{"compound": "Ta3NbC4", "space_group": "Pm-3m", "method": "GGA-PBEsol", "density of states within about 0.4 eV of the Fermi energy [states/eV per atom]": 0.324, "ΔH_mix relative to NbC (Fm-3m) and TaC (Fm-3m) [meV atom⁻¹]": -1.680}
{"compound": "In4GaAl3N8", "space_group": "#8", "method": "HSE", "calculated largest gap near E_F [eV]": 1.943, "calculated gap between the highest occupied and lowest unoccupied levels [eV]": 1.943}
{"compound": "In4AlP2As3", "space_group": "#44", "system": "neutral indium-on-arsenic antisite defect (site 3 of 3), 30 atoms per supercell, pure elements as reference", "method": "r²SCAN", "defect formation enthalpy ΔH_f [eV]": 3.16}
{"compound": "Hf6IrSb2", "space_group": "#157", "system": "neutral hafnium vacancy defect (13-fold site), 27 atoms/cell", "method": "HSE", "density of states within about 0.4 eV of the Fermi energy [states/eV per atom]": 0.563}